First-principles data

binary-encounter-Bethe (BEB) theory on G0W0 levels//ωB97X-D3(BJ) gives gaseous PS (name: phosphorus monosulfide) (remark: not checked against measurements) a total electron-impact ionization cross section at 10 eV of 0.297 Å², a total electron-impact ionization cross section at 12 eV of 0.686 Å², a total electron-impact ionization cross section at 15 eV of 2.07 Å², a total electron-impact ionization cross section at 20 eV of 4.00 Å², a total electron-impact ionization cross section at 30 eV of 6.31 Å² and a total electron-impact ionization cross section at 50 eV of 7.65 Å². binary-encounter-Bethe (BEB) theory on G0W0 levels//ωB97X-D3(BJ) predicts that gaseous WO2I (name: iododioxotungsten) (remark: not checked against measurements) has a total electron-impact ionization cross section at 10 eV of 0.0219 Å², a total electron-impact ionization cross section at 12 eV of 0.469 Å², a total electron-impact ionization cross section at 15 eV of 2.18 Å², a total electron-impact ionization cross section at 20 eV of 5.19 Å², a total electron-impact ionization cross section at 30 eV of 8.97 Å² and a total electron-impact ionization cross section at 50 eV of 11.9 Å². binary-encounter-Bethe (BEB) theory on G0W0 levels//ωB97X-D3(BJ) predicts that gaseous Si(NMe2)(OH) (name: (dimethylamido)(hydroxo)silicon) (remark: not checked against measurements) has a total electron-impact ionization cross section at 10 eV of 0.327 Å², a total electron-impact ionization cross section at 12 eV of 1.02 Å², a total electron-impact ionization cross section at 15 eV of 2.35 Å², a total electron-impact ionization cross section at 20 eV of 5.33 Å², a total electron-impact ionization cross section at 30 eV of 9.63 Å² and a total electron-impact ionization cross section at 50 eV of 13.1 Å². binary-encounter-Bethe (BEB) theory on G0W0 levels//ωB97X-D3(BJ) predicts that gaseous dmbd (name: 2,3-dimethyl-1,3-butadiene) (remark: not checked against measurements) has a total electron-impact ionization cross section at 10 eV of 0.208 Å², a total electron-impact ionization cross section at 12 eV of 0.749 Å², a total electron-impact ionization cross section at 15 eV of 2.24 Å², a total electron-impact ionization cross section at 20 eV of 5.85 Å², a total electron-impact ionization cross section at 30 eV of 11.2 Å² and a total electron-impact ionization cross section at 50 eV of 15.4 Å². binary-encounter-Bethe (BEB) theory on G0W0 levels//ωB97X-D3(BJ) predicts that gaseous P(OEt)3 (name: triethoxyphosphine) (remark: not checked against measurements) has a total electron-impact ionization cross section at 10 eV of 0.119 Å², a total electron-impact ionization cross section at 12 eV of 0.651 Å², a total electron-impact ionization cross section at 15 eV of 2.81 Å², a total electron-impact ionization cross section at 20 eV of 8.22 Å², a total electron-impact ionization cross section at 30 eV of 16.6 Å² and a total electron-impact ionization cross section at 50 eV of 24.0 Å². binary-encounter-Bethe (BEB) theory on G0W0 levels//ωB97X-D3(BJ) predicts that gaseous MoOBr4 (name: tetrabromooxomolybdenum) (remark: not checked against measurements) has a total electron-impact ionization cross section at 10 eV of 0.0404 Å², a total electron-impact ionization cross section at 12 eV of 1.27 Å², a total electron-impact ionization cross section at 15 eV of 4.92 Å², a total electron-impact ionization cross section at 20 eV of 10.8 Å², a total electron-impact ionization cross section at 30 eV of 17.7 Å² and a total electron-impact ionization cross section at 50 eV of 22.5 Å². binary-encounter-Bethe (BEB) theory on G0W0 levels//ωB97X-D3(BJ) gives gaseous pyrimidine (remark: not checked against measurements) a total electron-impact ionization cross section at 10 eV of 0.000547 Å², a total electron-impact ionization cross section at 12 eV of 0.455 Å², a total electron-impact ionization cross section at 15 eV of 1.61 Å², a total electron-impact ionization cross section at 20 eV of 4.07 Å², a total electron-impact ionization cross section at 30 eV of 7.93 Å² and a total electron-impact ionization cross section at 50 eV of 11.4 Å². binary-encounter-Bethe (BEB) theory on G0W0 levels//ωB97X-D3(BJ) predicts that gaseous nPr (name: propyl radical) (remark: not checked against measurements) has a total electron-impact ionization cross section at 10 eV of 0.148 Å², a total electron-impact ionization cross section at 12 eV of 0.341 Å², a total electron-impact ionization cross section at 15 eV of 1.09 Å², a total electron-impact ionization cross section at 20 eV of 3.08 Å², a total electron-impact ionization cross section at 30 eV of 6.09 Å² and a total electron-impact ionization cross section at 50 eV of 8.49 Å².